Calculated properties

[HSE] ordered In0.5Al0.5As0.5Sb0.5(11-20) in R3m, rhombohedral, 4.3 Å film: mean distance to the closest neighbouring atom = 2.560 Å, extent of the slab's atomic coordinates along the surface normal = 3.199 Å, smallest interatomic separation = 2.396 Å
[r²SCAN] Au3Sb2(010) in Pbam, orthorhombic, 16.8 Å film: mean distance to the closest neighbouring atom = 2.652 Å, extent of the slab's atomic coordinates along the surface normal = 15.67 Å, smallest interatomic separation = 2.604 Å
[HSE] Ta2VO6(010) in C2/m, monoclinic, 7.4 Å film: mean distance to the closest neighbouring atom = 1.876 Å, extent of the slab's atomic coordinates along the surface normal = 5.959 Å, smallest interatomic separation = 1.774 Å
[GGA-PBEsol] HfTi2Sb, thin film exposing the (001) face, about 8 Å thick (on the ordered crystal's own axes), with Ta for the outermost Ti: mean distance to the closest neighbouring atom = 2.786 Å, distance between the outermost atomic planes = 6.607 Å, nearest-neighbor distance between a substituted site and the rest of the film = 2.659 Å
[r²SCAN] ordered Mg2RhSn0.5Ge0.5(11-20) in P-6m2, hexagonal, 8.8 Å film: mean distance to the closest neighbouring atom = 2.609 Å, extent of the slab's atomic coordinates along the surface normal = 7.795 Å, smallest interatomic separation = 2.348 Å
[r²SCAN] HfRhGe(10-10) in P-62m, hexagonal, 17.0 Å film: mean distance to the closest neighbouring atom = 2.594 Å, extent of the slab's atomic coordinates along the surface normal = 15.73 Å, smallest interatomic separation = 2.473 Å
[r²SCAN] CoPt4Ni4 in I4/mmm, (100) surface, 15.8 Å film: mean distance to the closest neighbouring atom = 2.553 Å, extent of the slab's atomic coordinates along the surface normal = 14.56 Å, smallest interatomic separation = 2.368 Å
[r²SCAN] Sc3RuGa2Al3 in P-62m, (10-10) surface, 5.7 Å film: mean distance to the closest neighbouring atom = 2.592 Å, extent of the slab's atomic coordinates along the surface normal = 4.466 Å, smallest interatomic separation = 2.519 Å